{"formula": "amorphous SiO2 with 4.1 OH per nm²", "case": "reaction [C2F3O2]* + MoO2Cl2 → Cl* + [C2F3O2]MoO2Cl at a full inhibitor layer of CF3COOH (bound by CF3COOH + OH* → C2O2F3* + H2O; 3.4 per nm²), less one molecule per cell,, 1.45 nm² cell", "xc": "r2SCAN+rVV10", "remark": "an unconfirmed saddle; one patch of a glass that a learned potential made; the slab has a lower form", "reacting Mo-O distance at the transition state [Å]": 2.19, "reacting Cl-Si distance at the transition state [Å]": 2.21, "reacting Mo-Cl distance at the transition state [Å]": 2.71, "reacting O-Si distance at the transition state [Å]": 2.00}
{"formula": "a-Si3N4 surface bearing 4.3 NH2 groups and 4.3 NH groups per nm²", "case": "reaction [C11H19O2]* + Mo(CO)6 → [C11H19O2]Mo(CO)5* + CO at a full inhibitor layer of 2,2,6,6-tetramethyl-3,5-heptanedione (enol) (bound by Hthd + NH2* → C11H19O2* + NH3; 1.7 per nm²), supercell area of 1.16 nm²", "xc": "r2SCAN+rVV10", "remark": "one patch of a glass that a learned potential made; the slab has a lower form", "reacting Mo-O distance at the transition state [Å]": 2.73, "reacting Mo-C distance at the transition state [Å]": 2.78}
{"formula": "amorphous Al2O3 with 7.2 OH per nm²", "case": "reaction Mo(CO)6 → Mo(CO)5* + CO at a full inhibitor layer of benzenethiol (bound by PhSH + OH* → C6H5S* + H2O; 2.7 per nm²), 1.11 nm² cell", "xc": "r2SCAN+rVV10", "remark": "an unconfirmed saddle; one patch of a glass that a learned potential made; the slab has a lower form", "reacting Mo-O distance at the transition state [Å]": 2.78, "reacting Mo-C distance at the transition state [Å]": 2.71}